Computed values

rev-vdW-DF2 run on fragmentation of surface-bound RuCl(CO) into RuCl and CO adsorbates on Al-terminated RuAl(100) after preadsorption of 5.6 × 10¹⁴ C atoms/cm², supercell area of 1.07 nm² (remark: this method puts whole depositions too far uphill; the surface itself rearranges; the layer rearranges into a higher form than its reference, and a lower one may exist) finished: reaction energy (each species adsorbed separately) = 0.28 eV
r2SCAN + T-matrix and Boltzmann transport run on AlAs, V_As, defect charge +3, conc. 1E20 cm-3, temp. 300 K, relaxation-time approx., w/o free-carrier scattering (remark: this method missed its lab check on dopants that give free carriers; the defect's scattering is probably a little low; a lower structure may have been missed; this charge state may not be the stable one) finished: phonon frequency (below which 50% of the heat is carried) = 1.3 THz, phonon mean free path (below which 50% of the heat is carried) = 310 nm
HSE06+rVV10 on r2SCAN+rVV10 geometries run on single W atom on freestanding 1H-phase MoSe2 monolayer with both Se atoms removed from each of two neighbouring columns (remark: the same calculation in r2SCAN+rVV10 missed its lab check) finished: energy relative to the free atom (at the transition state for passing through) = -5.61 eV, energy relative to an adatom on the pristine sheet (at the transition state for passing through) = -4.05 eV
r2SCAN+rVV10 run on bismuth cluster (n = 6) on a monolayer MoS2 support, lowest-energy structure found, unreacted with the surface (remark: this method missed its lab check; the program warned about an electronic state) finished: energy to detach one atom as an isolated adatom = 2.28 eV
r2SCAN+rVV10//rev-vdW-DF2 run on reaction AlH2(EtCp)* → AlH2* + (EtCp)* on Al/Ir-terminated IrAl(110) (remark: the same calculation in rev-vdW-DF2 missed its lab check; a bond is so stretched that an adsorbate may be little more than its pieces; a pose with a barely broken bond is lower; the path may rise further; only an estimate, as no saddle converged) finished: activation barrier from the adsorbed reactant = 0.03 eV
hybrid DFT (HSE06) run on amorphous indium gallium zinc oxide (In:Ga:Zn = 2:3:1 in atomic ratio) with interstitial oxygen, at a site where it rests at charge 0 as a peroxide ion, with O bonded to Ga at 2.11 Å, In at 2.20 Å, In at 2.54 Å, and O bonded to Ga at 2.16 Å, In at 2.17 Å, In at 2.48 Å, Fermi level at the conduction band minimum, against ½O2 (remark: a learned potential made the glass; not checked against measurements, and a related check on crystals missed; a single hole may be bound too weakly; one site in one model; includes a lasting rearrangement of the glass; a lower form of another sort isn't counted) finished: formation energy (charge -1) = 0.18 eV
optB88-vdW//rev-vdW-DF2 run on SiH2SiH2* → 2 SiH2* on Si-terminated Mo3Si(110) (remark: the same calculation in rev-vdW-DF2 missed its lab check; a lower path, on which other bonds change too, may exist) finished: activation barrier from the adsorbed reactant = 0.63 eV
ωB97X-D3(BJ) run on gaseous CH3⁻, singlet, anion of: methyl radical finished: Hirshfeld charge on the C atom = -0.75 e, Hirshfeld charge on each H atom = -0.08 e